Computed values

* LaB2C2 [I4/mcm]: r2SCAN B–C nearest-neighbor distance 1.53 Å, La–C nearest-neighbor distance 2.85 Å
* CuMn2Zr3 [P4/mmm]: r2SCAN Zr–Cu nearest-neighbor distance 2.83 Å, Zr–Mn nearest-neighbor distance 2.91 Å
* Zr5As3S [P6_3/mcm]: r2SCAN Zr–S nearest-neighbor distance 2.57 Å, Zr–As nearest-neighbor distance 2.78 Å
* NiIr2Zn8 [Immm]: r2SCAN minimum Zn–Zn interatomic distance 2.51 Å, Ni–Zn nearest-neighbor distance 2.52 Å, Ir–Zn nearest-neighbor distance 2.54 Å
* Al2Ni2Y [I4/mmm]: r2SCAN Ni–Al nearest-neighbor distance 2.37 Å, Y–Al nearest-neighbor distance 3.10 Å
* Ca4BiS2 [Cmcm]: r²SCAN+rVV10 Ca–S nearest-neighbor distance 2.75 Å, Ca–Bi nearest-neighbor distance 3.16 Å
* Pu2LiCs3Se6 [C2/m]: r²SCAN+rVV10 Pu–Se nearest-neighbor distance 2.83 Å, Li–Se nearest-neighbor distance 2.90 Å, Cs–Se nearest-neighbor distance 3.56 Å
* InZnAu4Sc2 [R-3m]: r2SCAN Au–Zn nearest-neighbor distance 2.74 Å, Sc–Au nearest-neighbor distance 2.79 Å, Au–In nearest-neighbor distance 2.92 Å
* Rh5CoSc6 [Cmmm]: r2SCAN Sc–Co nearest-neighbor distance 2.75 Å, Sc–Rh nearest-neighbor distance 2.76 Å
* AlPd2Sc [P6_3/mmc]: r2SCAN Pd–Al nearest-neighbor distance 2.57 Å, Sc–Pd nearest-neighbor distance 2.84 Å
* GaIrNiSc [I-4m2]: r2SCAN Ni–Ga nearest-neighbor distance 2.67 Å, Sc–Ir nearest-neighbor distance 2.67 Å, Sc–Ni nearest-neighbor distance 2.67 Å
* Au5AgPd4 [P4/mmm]: r2SCAN Pd–Au nearest-neighbor distance 2.76 Å, Ag–Au nearest-neighbor distance 2.83 Å
* Zn5Pt2Sr5 [C2/m]: r2SCAN Pt–Zn nearest-neighbor distance 2.54 Å, minimum Zn–Zn interatomic distance 2.86 Å, Sr–Pt nearest-neighbor distance 3.16 Å, Sr–Zn nearest-neighbor distance 3.19 Å
* CuYOTe [P4/nmm]: r2SCAN Y–O nearest-neighbor distance 2.26 Å, Cu–Te nearest-neighbor distance 2.65 Å
* C3H12CuN2O9S [P-1]: r²SCAN+rVV10 H–O nearest-neighbor distance 0.98 Å, N–H nearest-neighbor distance 1.02 Å, H–C nearest-neighbor distance 1.09 Å, C–O nearest-neighbor distance 1.26 Å, O–S nearest-neighbor distance 1.47 Å, Cu–O nearest-neighbor distance 1.96 Å
* Al3PdCa3Ge2 [P-62m]: r2SCAN Pd–Al nearest-neighbor distance 2.72 Å, Al–Ge nearest-neighbor distance 2.74 Å, Ca–Pd nearest-neighbor distance 2.95 Å